First-principles data

Within TPSS, GaB<sub>3</sub>N<sub>3</sub>P [P3m1, No. 156] (in the AlB<sub>3</sub>N<sub>3</sub>P lattice) is found to have a calculated smallest direct gap of 0.799 eV.